In-Ga-Zn oxide (amorphous, 2:1:3 metal atomic ratio), In atom (bonded to 6 O; 3.54 Å from the defect) at an O vacancy (charge +2; the missing O was bonded to 3 In and 1 Zn; nearest metals Zn at 2.1 Å, In at 2.2 Å, In at 2.4 Å, In at 2.6 Å and In at 3.5 Å) / LAK on r2SCAN geometries (remark: such values missed their lab check, which had only other elements; a learned potential made the glass; includes a lasting rearrangement of the glass) / quadrupole coupling C_Q of ¹¹⁵In: -214 MHz
amorphous In-Ga-Zn oxide (In:Ga:Zn = 2:3:1), In atom (neighbours O at 2.13, 2.18, 2.22, 2.25 and 2.41 Å; H at 1.90 Å; nearest metal Zn at 3.20 Å; 1.9 Å from the defect) at interstitial H (charge -1; as H on metal; nearest metals In at 1.9 Å, In at 2.0 Å, Ga at 3.0 Å, Ga at 3.2 Å and In at 3.4 Å) / HSE06 on r2SCAN geometries (remark: such values missed their lab check, which had only other elements; a learned potential made the glass; the structure isn't a minimum in HSE06; usually not the lowest form at this charge) / quadrupole coupling C_Q of ¹¹⁵In: -245 MHz / field-gradient asymmetry η: 0.64
In-Ga-Zn oxide (amorphous, 3:2:1 metal atomic ratio), In atom (bonded to 5 O; 2.83 Å from the defect) at interstitial H (charge -1; as H on metal; nearest metals Zn at 1.6 Å, In at 1.9 Å, In at 2.8 Å, Ga at 3.1 Å and In at 3.4 Å) / LAK on r2SCAN geometries (remark: such values missed their lab check, which had only other elements; a learned potential made the glass; usually not the lowest form at this charge; includes a lasting rearrangement of the glass) / quadrupole coupling C_Q of ¹¹⁵In: 248 MHz
a-In-Zn-O (cation ratio In:Zn = 2:1), In atom (bonded to 4 O; 2.49 Å from the defect) at an O vacancy holding one H (charge +1; as H on metal; the missing O was bonded to 3 In and 1 Zn; nearest metals In at 2.1 Å, Zn at 2.4 Å, In at 2.6 Å, In at 2.7 Å and In at 3.0 Å) / HSE06 on r2SCAN geometries (remark: such values missed their lab check, which had only other elements; a learned potential made the glass; includes a lasting rearrangement of the glass) / quadrupole coupling C_Q of ¹¹⁵In: -348 MHz
amorphous In-Ga oxide (In:Ga = 1:1), In atom (bonded to 5 O; 3.70 Å from the defect) at an O vacancy holding one H (charge +1; as H on metal; the missing O was bonded to 1 In and 2 Ga; nearest metals Ga at 1.9 Å, In at 2.2 Å, Ga at 2.4 Å, Ga at 2.9 Å and Ga at 3.5 Å) / LAK on r2SCAN geometries (remark: such values missed their lab check, which had only other elements; a learned potential made the glass; the sign means little, as η is near 1) / quadrupole coupling C_Q of ¹¹⁵In: -185 MHz
a-In-Ga-O (cation ratio In:Ga = 1:2), In atom (bonded to 7 O; 3.02 Å from the defect) at interstitial H (charge -1; as a hydroxyl; nearest metals Ga at 2.3 Å, Ga at 2.5 Å, In at 2.5 Å, Ga at 2.9 Å and In at 3.0 Å) / LAK on r2SCAN geometries (remark: such values missed their lab check, which had only other elements; a learned potential made the glass; metals trap two of the electrons, and in HSE06 such forms are almost never as stable as charge +1; includes a lasting rearrangement of the glass) / quadrupole coupling C_Q of ¹¹⁵In: 243 MHz
a-In-Ga-O (cation ratio In:Ga = 2:1), In atom (bonded to 4 O; to 5 O without the defect; 3.47 Å from the defect) at interstitial H (charge -1; as H on metal; nearest metals In at 1.8 Å, In at 2.0 Å, Ga at 2.7 Å, In at 3.5 Å and In at 3.6 Å) / r2SCAN meta-GGA (remark: such values missed their lab check, which had only other elements; a learned potential made the glass; usually not the lowest form at this charge; includes a lasting rearrangement of the glass) / quadrupole coupling C_Q of ¹¹⁵In: -296 MHz / field-gradient asymmetry η: 0.54
In-Ga-Zn oxide (amorphous, 10:1:1 metal atomic ratio), In atom (bonded to 6 O; to 5 O without the defect; 2.55 Å from the defect) at interstitial H (charge -1; as a hydroxyl; nearest metals In at 2.5 Å, In at 2.7 Å, In at 2.8 Å, Ga at 2.8 Å and Ga at 2.9 Å) / HSE06 on r2SCAN geometries (remark: such values missed their lab check, which had only other elements; a learned potential made the glass; it may ionize in a larger cell; metals trap two of the electrons, and in HSE06 such forms are almost never as stable as charge +1) / quadrupole coupling C_Q of ¹¹⁵In: -220 MHz
amorphous In-Zn oxide (In:Zn = 5:1), In atom (bonded to 5 O; to 4 O without the defect; 3.18 Å from the defect) at an O vacancy (charge +2; the missing O was bonded to 3 In; nearest metals In at 2.3 Å, In at 2.5 Å, In at 3.2 Å, In at 3.6 Å and In at 3.7 Å) / LAK on r2SCAN geometries (remark: such values missed their lab check, which had only other elements; a learned potential made the glass; includes a lasting rearrangement of the glass) / quadrupole coupling C_Q of ¹¹⁵In: -249 MHz
In-Ga-Zn oxide (amorphous, 1:1:2 metal atomic ratio), In atom (bonded to 6 O; 2.74 Å from the defect) at an O vacancy holding two H (charge +2; as one H on metal and a hydroxyl; the missing O was bonded to 1 Ga and 2 Zn; nearest metals Ga at 1.9 Å, Zn at 2.0 Å, Zn at 2.5 Å, Ga at 3.3 Å and Zn at 3.4 Å) / r2SCAN meta-GGA (remark: such values missed their lab check, which had only other elements; a learned potential made the glass) / quadrupole coupling C_Q of ¹¹⁵In: 210 MHz / field-gradient asymmetry η: 0.67
In-Ga-Zn oxide (amorphous, 1:2:1 metal atomic ratio), In atom (bonded to 6 O; 3.38 Å from the defect) at an O vacancy (charge +2; the missing O was bonded to 1 In, 1 Ga and 1 Zn; nearest metals Ga at 1.9 Å, Zn at 2.1 Å, In at 3.0 Å, In at 3.1 Å and In at 3.4 Å) / LAK on r2SCAN geometries (remark: such values missed their lab check, which had only other elements; a learned potential made the glass; the structure isn't a minimum in HSE06; includes a lasting rearrangement of the glass) / quadrupole coupling C_Q of ¹¹⁵In: 253 MHz
amorphous InGaZnO4 (cooled at 3 K/ps), In atom (bonded to 4 O and 1 H; to 6 O without the defect; 1.77 Å from the defect) at an O vacancy holding one H (charge -1; as H on metal; the missing O was bonded to 1 In, 1 Ga and 2 Zn; nearest metals Zn at 1.3 Å, Ga at 1.9 Å, Zn at 1.9 Å, In at 2.6 Å and Ga at 3.2 Å) / HSE06 on r2SCAN geometries (remark: such values missed their lab check, which had only other elements; a learned potential made the glass; it may ionize in a larger cell; metals trap two of the electrons, and in HSE06 such forms are almost never as stable as charge +1) / quadrupole coupling C_Q of ¹¹⁵In: -412 MHz
In-Ga-Zn oxide (amorphous, 4:1:1 metal atomic ratio), In atom (bonded to 5 O and 1 H; to 6 O without the defect; 2.04 Å from the defect) at an O vacancy holding one H (charge +1; as H on metal; the missing O was bonded to 3 In and 1 Zn; nearest metals In at 2.2 Å, In at 2.3 Å, Zn at 2.5 Å, In at 2.6 Å and Ga at 3.3 Å) / LAK on r2SCAN geometries (remark: such values missed their lab check, which had only other elements; a learned potential made the glass) / quadrupole coupling C_Q of ¹¹⁵In: 113 MHz
a-In-Ga-O (cation ratio In:Ga = 1:5), In atom (bonded to 5 O at 2.07 to 2.16 Å), undefected host, quenched structure no. 6 / r2SCAN meta-GGA (remark: such values missed their lab check, which had only other elements; a learned potential made the glass) / quadrupole coupling C_Q of ¹¹⁵In: 330 MHz / field-gradient asymmetry η: 0.13
In-Ga-Zn oxide (amorphous, 1:4:1 metal atomic ratio), In atom (bonded to 6 O; 3.46 Å from the defect) at interstitial H (charge -1; as a hydroxyl; nearest metals Ga at 2.3 Å, Ga at 2.5 Å, Ga at 2.5 Å, Ga at 2.9 Å and In at 3.3 Å) / HSE06 on r2SCAN geometries (remark: such values missed their lab check, which had only other elements; a learned potential made the glass; metals trap two of the electrons, and in HSE06 such forms are almost never as stable as charge +1; includes a lasting rearrangement of the glass) / quadrupole coupling C_Q of ¹¹⁵In: 115 MHz
In-Ga-Zn oxide (amorphous, 3:1:1 metal atomic ratio), In atom (bonded to 6 O; 2.32 Å from the defect) at interstitial H (charge +1; as a hydroxyl; nearest metals In at 2.3 Å, In at 2.6 Å, In at 2.7 Å, In at 2.9 Å and In at 3.3 Å) / HSE06 on r2SCAN geometries (remark: such values missed their lab check, which had only other elements; a learned potential made the glass; includes a lasting rearrangement of the glass) / quadrupole coupling C_Q of ¹¹⁵In: -102 MHz